Simulation summary

| Formula | System | Theory | Remark | ¹⁷O C_Q [MHz] |
|---|---|---|---|---|
| melt-quenched amorphous InGaZnO4 (quench rate 270 K/ps) | O atom (bonded to 2 In and 1 Ga; 3.12 Å from the defect) at an O vacancy (charge 0; the missing O was bonded to 2 In, 1 Ga and 1 Zn; nearest metals Zn at 1.8 Å, In at 1.9 Å, In at 2.7 Å, Ga at 3.3 Å and Ga at 3.5 Å) | HSE06 on r2SCAN geometries | such values missed their lab check; a learned potential made the glass; includes a lasting rearrangement of the glass | 6.48 |